Calculated properties

formula, symmetry, functional, result
orthorhombic Fe2MnSc2, #59, DFT (r2SCAN), ρλ along the worst axis 45.9 ×10⁻¹⁶ Ω m²
RhPt3Sb4, P2/m, DFT (r2SCAN), ρλ along the worst axis 14.3 ×10⁻¹⁶ Ω m²
orthorhombic WP, -, DFT (r2SCAN), ρλ along the worst axis 27.6 ×10⁻¹⁶ Ω m²
tetragonal CuPd4Sr2Si3, #115, DFT (r2SCAN), ρλ along the worst axis 25.4 ×10⁻¹⁶ Ω m²
Sr2PtSn6, P-3m1, DFT (r2SCAN), ρλ along the worst axis 27.9 ×10⁻¹⁶ Ω m²
tetragonal InAu5Cu4, #123, DFT (r2SCAN), ρλ along the worst axis 11.7 ×10⁻¹⁶ Ω m²
tetragonal Ga2Pd4Sr, #136, DFT (r2SCAN), ρλ along the worst axis 18.2 ×10⁻¹⁶ Ω m²
YCoB, P4/nmm, r2SCAN+rVV10, ρλ along the worst axis 17.1 ×10⁻¹⁶ Ω m²
rhombohedral CuPd2Co, #166, DFT (r2SCAN), ρλ along the worst axis 11.4 ×10⁻¹⁶ Ω m²; charge-current spin polarization Pj 27 %
tetragonal Al4MgSc5, #123, DFT (r2SCAN), ρλ along the worst axis 43.5 ×10⁻¹⁶ Ω m²
BaAg2In4, Cmmm, DFT (r2SCAN), ρλ along the worst axis 31.5 ×10⁻¹⁶ Ω m²
hexagonal Al3Ni2U, #191, DFT (r2SCAN), ρλ along the worst axis 31.2 ×10⁻¹⁶ Ω m²
tetragonal AuCo2Zr2, #127, DFT (r2SCAN), ρλ along the worst axis 18.3 ×10⁻¹⁶ Ω m²
orthorhombic RhYGe, #63, DFT (r2SCAN), ρλ along the worst axis 39.9 ×10⁻¹⁶ Ω m²
Y4COS2, P2/m, DFT (r2SCAN), ρλ along the worst axis 21.4 ×10⁻¹⁶ Ω m²
PdGe4, Ccce, DFT (r2SCAN), ρλ along the worst axis 26.3 ×10⁻¹⁶ Ω m²
orthorhombic InZn2Mg2, #65, DFT (r2SCAN), ρλ along the worst axis 10.0 ×10⁻¹⁶ Ω m²
LaMg2GaSi, I4mm, DFT (r2SCAN), ρλ along the worst axis 28.8 ×10⁻¹⁶ Ω m²; charge-current spin polarization Pj 21 %
Y2SnTe, P4/mmm, r2SCAN+rVV10, ρλ along the worst axis 45.0 ×10⁻¹⁶ Ω m²
YbCoIn5, P4/mmm, DFT (r2SCAN), ρλ along the worst axis 28.0 ×10⁻¹⁶ Ω m²
monoclinic Ag2Pd4La3, #12, DFT (r2SCAN), ρλ along the worst axis 33.9 ×10⁻¹⁶ Ω m²
orthorhombic Ni5BaP3, #63, DFT (r2SCAN), ρλ along the worst axis 31.2 ×10⁻¹⁶ Ω m²
rhombohedral SnTi4S8, #166, DFT (r2SCAN), ρλ along the worst axis 193 ×10⁻¹⁶ Ω m²; charge-current spin polarization Pj 19 %
monoclinic CuZr, #8, DFT (r2SCAN), ρλ along the worst axis 23.1 ×10⁻¹⁶ Ω m²; charge-current spin polarization Pj 0.0 %
Hf4C3S, P63/mmc, DFT (r2SCAN), ρλ along the worst axis 33.4 ×10⁻¹⁶ Ω m²
hexagonal Al2AuMg6, #189, DFT (r2SCAN), ρλ along the worst axis 15.8 ×10⁻¹⁶ Ω m²
rhombohedral Cu2Pt3, #166, DFT (r2SCAN), ρλ along the worst axis 10.4 ×10⁻¹⁶ Ω m²
tetragonal Al2Ru2SrB, #123, DFT (r2SCAN), ρλ along the worst axis 19.2 ×10⁻¹⁶ Ω m²
tetragonal AgFe4Hf5, #123, DFT (r2SCAN), ρλ along the worst axis 49.5 ×10⁻¹⁶ Ω m²
orthorhombic AgPt5Sc6, #71, DFT (r2SCAN), ρλ along the worst axis 12.4 ×10⁻¹⁶ Ω m²
orthorhombic La4SbS3, #47, r2SCAN+rVV10, ρλ along the worst axis 27.0 ×10⁻¹⁶ Ω m²
monoclinic ZnPd8Sb2, #12, DFT (r2SCAN), ρλ along the worst axis 16.5 ×10⁻¹⁶ Ω m²